r2SCAN on HSE06 geometries gives a Ni-for-Si substitution in zincblende Si$_{0.5}$Ge$_{0.5}$ (an ordered alloy, charge -1, spin 1/2, about Cs symmetry, nucleus: Ni with 4 Ge at 2.29 to 2.35 Å, part of the defect and with the most spin) (remark: not the lowest state that a search found; not HSE06's ground state) a Voronoi spin population of the atom of 0.577 electrons.
r2SCAN+rVV10 predicts that the reaction Zr(NMe3)* + 4 F* → Zr vacancy + ZrF4(NMe3)(g) at a top Zr atom (originally bonded to 6 F) on β-ZrF$_4$ (100) facet (surface unit cell of 1.54 nm²) (remark: not checked against measurements) has an etch product desorption energy of 4.00 eV.